MS-B86bl gives a thin film exposing the (010) face of Cr2O3 (about 8 Å thick, with Mn for the outermost Cr) an electron work function of 4.1 eV.
r²SCAN gives RuMoGe4 (100) in P21/m (6.3 Å film) a DOS within ~0.2 eV of E_F of 0.631 states/eV per atom.
PBEsol gives Al4Ni3Rh (110) in P4/mmm (4.1 Å film) a surface energy of 1.9 J/m2.
PBEsol gives ZnLiKTe2 (100) in C2/m (18.0 Å film) an electron affinity (EA) of 2.7 eV.
r²SCAN+D3(BJ)-ATM gives TiZr2Mg2 in I4/mmm a DOS within ~0.2 eV of E_F of 0.600 states/eV per atom.
r²SCAN+D3(BJ) predicts that a neutral missing Zn atom (site 1 of 2) in Zn2Hg3Cd3Se8 in Cmm2 (32-atom cell, from the pure elements) (remark: doubtful: it includes the strain energy of another functional's geometry) has an E_f of 3.4 eV.
HSE06 predicts that the (010) surface of Ba2AuN2 in C2/c (8.5 Å film) (remark: doubtful: it includes the strain energy of another functional's geometry) has a surface energy of 0.4 J/m2.
rVV10 gives a Br dopant on a S site (next to 3 Mo) in MoWS2Te2 in R3m (1 in 8) a computed energy gap between occupied and unoccupied states of 0.000 eV.
r²SCAN predicts that the neutral Na self-interstitial in LaNa3Cl6 in R-3 (30-atom cell) has a net spin magnetization integrated over the cell of 1 μ_B and a maximum spin magnetic moment on a single atom of 0.289 μ_B.
r²SCAN+SOC gives a vanadium dopant on a Mo site in Al12Mo in Im-3 (1 in 4) (remark: doubtful) a substitutional energy of 0.6 eV.
r²SCAN predicts that the (100) surface of PdIn2 in I4/mcm (6.5 Å film) has a surface energy of 0.9 J/m2.
LDA predicts that In5P3S3 in Pmm2 (remark: doubtful: it includes the strain energy of another functional's geometry) has a ΔE_f of -0.4 eV/atom.
PET-OMat-S (machine-learned potential) gives YLa2Sb2 in P4/mbm a wavenumber of the lowest-lying optical phonon at the Brillouin zone centre (negative if imaginary) of 65.44 1/cm.
r²SCAN+SOC gives a Ca dopant on a Ba site (site 2 of 2) in BiSc2Ba3O9 in P-3m1 (1 in 6) (remark: doubtful: it includes the strain energy of another functional's geometry) a substitutional energy of 0.6 eV.
r²SCAN+SOC gives TiWSiC3 (11-20) in P3m1 (6.3 Å film) an electron work function of 4.1 eV.
r²SCAN predicts that a neutral Fe-on-Sn antisite defect in Sn2Ga3FeSc3 in P-62m (27-atom cell) has a DOS within ~0.4 eV of E_F of 0.501 states/eV per atom, an electron spin polarization in an energy window around E_F of -29.65 %, a net spin magnetization integrated over the cell of 5.034 μ_B and a maximum spin magnetic moment on a single atom of 2.354 μ_B.
PBEsol gives HfSrB2C2 (11-20) in P-3m1 (4.4 Å film) a surface energy of 1.4 J/m2.
AM05 gives FeTiH in Pmma a DOS within ~0.4 eV of E_F of 0.639 states/eV per atom.
PBEsol+SOC predicts that Cs3Ho2YSe6 in C2/m (remark: not the ground state) has a magnetization M of 0.6 μB/atom.
r²SCAN+D3(BJ) predicts that a Te dopant on an I site in NbSe2IBr in P-1 (1 in 6) has a substitutional energy of 1.5 eV.
HSE06 gives Hg substituting for In in Mg2La3In in C2/m (1 in 4) a substitutional energy of 0.2 eV.
HSE06 gives an Au dopant on a Cu site in CuZr2S4 in I41/amd (1 in 4) a DOS within ~0.4 eV of E_F of 0.309 states/eV per atom.
HISS predicts that CuAuBa2 (110) in Amm2 (9.7 Å film) (remark: doubtful: it includes the strain energy of another functional's geometry) has a surface energy of 0.4 J/m2.
r²SCAN+rVV10 gives a Bi dopant on a Zr site in TiZrSe4 in P2/m (1 in 4) a DOS within ~0.4 eV of E_F of 0.272 states/eV per atom.